Simulation summary

amorphous InGaZnO4 with 6.9 OH per nm², In atom (bonded to 3 C, and to O of the surface) of intact adsorbed InEt3, coverage 0.86 per nm² by r2SCAN ΔSCF on r2SCAN+rVV10 geometries (remark: its lab check passed, but had no case like this; one small patch, and a learned potential made the glass; the surface is metastable, as it has a lower form; its calibration, in a metal, may not carry over) → binding energy Eb of the indium 3d5/2 level with respect to the vacuum level of the surface without adsorbates (calibrated to one measured line) 448.36 eV